First-principles data

Task: estimate the r²SCAN+rVV10 result for Li2InSb (Fm-3m).
Answer: shear modulus μ 26 GPa and Young's modulus 62 GPa

Q: What does PBEsol give for Sc2TiNb2In (P4/mmm)?
A: The shear modulus μ is 35 GPa and the Young's modulus is 93 GPa.